BiLiBr4, atomically thin sheet, +0.5% in-plane biaxial strain / HSE06 hybrid DFT / EA: 4.30 eV